Simulation summary

Crystal, Space group, Case, Theory, Remark, Result
Rb2Fe3IrAs4, C222, -, DFT-r2SCAN, doubtful, volume 22.5 Å3/atom
VCoGe, P63/mmc, "-2.4% (0001) biaxial strain, out-of-plane dimension fixed", vdW-DF3-opt1, "doubtful: the average over energy may be far from the value at the Fermi level itself, and can even change the other way", density of electronic states g(E) within roughly 0.2 eV on either side of the Fermi level 0.995 states/eV per atom
BiSeO, I4/mmm, -, MACE-MPA-0 (machine-learned potential), without LO-TO splitting, top zone-centre optical mode 372 cm⁻¹
HfTi2C, Cmmm, -, DFT-PBEsol, -, volume 15.2 Å3/atom
MgCd2Hg3Te6, P3m1, -, PET-MAD-S 1.6+D3(BJ) (machine-learned potential), without LO-TO splitting, top zone-centre optical mode 270 cm⁻¹
K2AgOBr, P4/mmm, -, GAM, -, theoretical E_g 0.85 eV
tantalum phosphide, I41md, uniaxially strained by -3.6% along [001], PET-MAD-S 1.6 (machine-learned potential), -, volume 15.4 Å3/atom
LaAgSeTe, R-3m, -, r²SCANh, -, theoretical minimum direct band gap 2.410 eV
MoAlSi, P3212, -, N12, -, volume 14.1 Å3/atom
CuSi2P3, Imm2, -, SOGGA, without LO-TO splitting, top zone-centre optical mode 522 cm⁻¹
BaCa2P2, P-3m1, -, DFT-PBEsol, -, volume 29.8 Å3/atom
In4GaP4As, I-4m2, at 1 GPa, PET-OMat-S (machine-learned potential), -, minimum optical phonon frequency ω_min at the Γ point (imaginary modes negative) 47.07 cm⁻¹